r2SCAN shifted to the HSE06 gap predicts that BaAgCrSe3 in P21/m has a refractive index at long wavelengths of 2.91, an electronic permittivity of 8.47, a refractive index at 589 nm of 3.65, a birefringence at long wavelengths of 0.195, a birefringence at 589 nm of 0.495 and an onset of direct absorption at 1 per μm of 1.43 eV.
r2SCAN meta-GGA predicts that TiV2Si6 in C222 has a mean interband ε2 from 800 to 2500 nm of 23.